Simulation summary

VMoN2 (space group P-3m1), +1.2% isotropic strain within the (0001) plane; PBEsol; lattice parameter along the a axis: 2.816 Å; unit-cell parameter c: 5.413 Å; calculated density: 7.814 g/cm^3; mean distance to the closest neighbouring atom: 2.091 Å; shortest N nearest-neighbour distance: 2.066 Å; longest N–neighbour distance in the first coordination sphere: 2.167 Å
ZrVN2 (space group Pmmm); PBE; lattice parameter along the a axis: 3.126 Å; b: 3.158 Å; unit-cell parameter c: 4.410 Å; calculated density: 6.492 g/cm^3; mean distance to the closest neighbouring atom: 2.205 Å; shortest Zr nearest-neighbour distance: 2.205 Å